Calculated properties

* ZnAl(0001) slab [R-3m]: RPBE adsorption energy of H by RPBE 0.546 eV, adsorption energy of CO by RPBE 0.16 eV, adsorption energy of H less that of CO by RPBE 0.38 eV
* LiBa4Sb3O12 [Im-3m]: HSE computed band gap 3.53 eV
* Y15CrAu16(110) slab [Fm-3m]: r²SCAN surface energy 1.06 J/m²
* Sc2AlHf2N3 [P63/mmc]: r²SCAN (remark: the magnetic order is undecided) largest atomic moment 0.05 μB, magnetisation 0.04 T, size of the spin polarisation at Fermi level 25 %